DFT results

FePt₂ (I4/mmm), (001)-oriented surface, thickness t = 22.6 Å; DFT-HSE06; magnetization M: 1.34 μB/atom